DFT-r2SCAN run on Co₉Si₄B₂(001) surface [I4̄2m, tetragonal] finished: E_surf = 2.1 J m-2
DFT-r2SCAN run on Al₂CaSiN₄(102) surface [I4̄2m, tetragonal] finished: E_surf = 1.8 J m-2